DFT results

| crystal | case | theory | remark | result |
|---|---|---|---|---|
| thermal ALD of NiSi on Ni/Si-terminated NiSi(111) from Ni(CH2CHCH2)2, then SiH4, then H2 | doses: 10 Pa for 2 s then 100 Pa for 10 s then 100 Pa for 10 s, with 5 s purges | a mean-field microkinetic model on RPBE//rev-vdW-DF2 (worse than guessing on published processes) | this model missed its lab check; growth from the precursor alone may be false; the model has no sink for the precursor's carbon, so any that stays limits growth; no growth of NiSi, with solid C favoured; that may be false, as this functional puts deposition too far uphill | net Ni growth per cycle at 300 °C 0.069 atoms/nm²; net Si growth per cycle at 300 °C 0.072 atoms/nm² |
| thermal ALD of NiSi2 on Si-terminated NiSi2(111) from Ni(tmeda)Cl2, then SiHCl3, then H2 | doses: 10 Pa for 2 s then 100 Pa for 10 s then 100 Pa for 10 s, with 5 s purges, tmeda: tetramethylethylenediamine | a mean-field microkinetic model on RPBE//rev-vdW-DF2 (worse than guessing on published processes) | this model missed its lab check; growth from the precursor alone may be false; the model has no sink for the precursor's carbon, so any that stays limits growth; some by-products' volatility is assumed; the precursor may be bound too weakly, as this method favours another spin; saturation is unsure, as dense layers rebuild the surface; no growth of NiSi2; that may be false, as this functional puts deposition too far uphill | net Ni growth per cycle at 100 °C 0.00 atoms/nm²; net Si growth per cycle at 100 °C 0.00 atoms/nm² |
| thermal ALD of Ni2Si on Ni-terminated δ-Ni2Si(100) (axes b < a < c) from NiCp2, then SiH3Cl | doses: 10 Pa for 2 s then 100 Pa for 10 s, with 5 s purges | a mean-field microkinetic model on optB88-vdW//rev-vdW-DF2 (worse than guessing on published processes) | this model missed its lab check; the model has no sink for the precursor's carbon, so any that stays limits growth; saturation is unsure, as dense layers rebuild the surface; no growth of Ni2Si, with solid SiC favoured; that may be false, as this functional puts deposition too far uphill | net Ni growth per cycle at 200 °C 0.00 atoms/nm²; net Si growth per cycle at 200 °C 0.00 atoms/nm²; net Ni growth per cycle at 300 °C 0.00 atoms/nm²; net Si growth per cycle at 300 °C 0.00 atoms/nm²; net Ni growth per cycle at 400 °C 0.00 atoms/nm²; net Si growth per cycle at 400 °C 0.00 atoms/nm² |